Computed values

Formula  Space group  Functional  Elastic stiffness constant C11 [GPa]  Elastic stiffness constant C12 [GPa]  Elastic stiffness constant C13 [GPa]  Elastic stiffness constant C33 [GPa]  Elastic stiffness constant C44 [GPa]
Ta2MoCrN4  P-6m2  SevenNet-l3i5 (machine-learned potential)  387.3  199.4  237.7  566.8  -1.74
InNi2Co  P4/mmm, no. 123  PET-OMat-S (machine-learned potential)  134.7  156.1  126.5  179.4  77.41